compound  space group  theory  remark  result
monoclinic LiPO₂F₂  C2/c, monoclinic  r2SCAN meta-GGA  -  shortest P–O distance 1.48 Å; shortest P–F distance 1.54 Å; shortest Li–O distance 1.91 Å
monoclinic BaRh₂Sn₂ intermetallic  P2₁/c, monoclinic  r2SCAN meta-GGA  -  plasma frequency 2.11 eV; root mean square (RMS) electron velocity on the Fermi surface 3.12 ×10⁵ m/s; interconnect figure of merit ρλ 36.5 ×10⁻¹⁶ Ω m²; lowest plasma frequency ω_p 1.67 eV; largest principal plasma frequency 2.31 eV; resistivity–mean free path product along the best axis 29.7 ×10⁻¹⁶ Ω m²
L21 AlTaFe₂  -  r2SCAN meta-GGA  -  cohesive energy including spin-orbit coupling 5.37 eV atom⁻¹
orthorhombic yttrium scandium zirconium antimonide (Y₂ScZrSb₂)  Immm, orthorhombic  r²SCAN+rVV10  -  net magnetization 0.00 Bohr magnetons per atom
Zr3PtGa3  C2/m  r2SCAN meta-GGA  -  reflectivity at 450 nm 44 %; reflectivity at 550 nm 48 %; reflectivity at 633 nm 51 %; reflectivity at 650 nm 51 %
monoclinic barium erbium antimonide (Ba₃ErSb₃)  C2/c, monoclinic  HSE06 hybrid DFT  4f levels left out  calculated min. direct gap 0.91 eV; calculated band gap in the presence of spin-orbit coupling 0.61 eV; calculated smallest direct gap including spin–orbit coupling (SOC) 0.86 eV
trigonal sodium lanthanum mercury fluoride (NaLaHgF₆)  P3, trigonal  r2SCAN meta-GGA  -  effective mass of electrons 0.71 m_e
tetragonal Y₂ZrIn intermetallic  P4/mmm, tetragonal  r2SCAN meta-GGA  -  plasma frequency 3.02 eV; root mean square (RMS) electron velocity on the Fermi surface 3.82 ×10⁵ m/s; interconnect figure of merit ρλ 21.6 ×10⁻¹⁶ Ω m²; lowest plasma frequency ω_p 2.16 eV; largest principal plasma frequency 3.38 eV; resistivity–mean free path product along the best axis 17.8 ×10⁻¹⁶ Ω m²
La2MnGe3  Pmm2  r2SCAN meta-GGA  -  average QTAIM atomic volume of La 23.7 Å3; average QTAIM atomic volume of Mn 19.1 Å3; average QTAIM atomic volume of Ge 25.3 Å3
cubic Sr₄SiAs₄  P4̄3n, cubic  r²SCAN+rVV10  -  ΔE_hull 0.0 meV atom⁻¹; cohesion energy 4.00 eV atom⁻¹; density 4.39 g/cm³
trigonal cesium manganese molybdenum chloride (CsMnMoCl₆)  P312, trigonal  r²SCAN+U+rVV10  -  effective mass of electrons 9.20 m_e
monoclinic Pb₈O₁₃P₂  C2/m, monoclinic  r²SCAN+rVV10 shifted to the HSE06 gap  -  direct absorption edge (α = 1 μm⁻¹) 3.41 eV; calculated offset of the absorption onset above the band gap 0.39 eV; direct absorption edge (α = 10 μm⁻¹) 4.10 eV; optical absorption coefficient for vertical transitions at a wavelength of 589 nm 0.00 per μm; ideal PCE at 0.5 μm absorber thickness (direct transitions only) 1.5 %